DFT results

With LDA, we obtain for As<sub>Te</sub> (next to 3 W) in Te<sub>4</sub>TiW in No. 187 (substituted fraction x = 1/16) a DOS near E<sub>F</sub> (about ±0.4 eV) of 0.571 states/eV per atom.
With AM05, we obtain for a L10 FeNi(110) slab in No. 123 (thickness t = 5.2 Å) a theoretical band gap of 0.0 eV.